First-principles data

According to HSE06, AuAg<sub>2</sub> intermetallic (C2/m) ((001) biaxial strain, ε = -1.5%) has a DOS within ~0.2 eV of E<sub>F</sub> of 0.220 states/eV per atom, a strain energy per atom of 4.109 meV per atom and a direction-averaged in-plane stress σ<sub>ip</sub> (positive for tension) of -2.523 GPa.